{"compound": "Pb₃Sn₃Se₂Te₄", "space_group": "#12", "method": "HSE", "E_form [eV/atom]": -0.4}
{"compound": "AcRhH6", "space_group": "R-3m", "system": "-3% biaxial strain in the (0001) plane, other dimensions held", "method": "r²SCAN", "wavenumber of the lowest-lying optical phonon at the Brillouin zone centre (negative if imaginary) [cm^-1]": 99.65}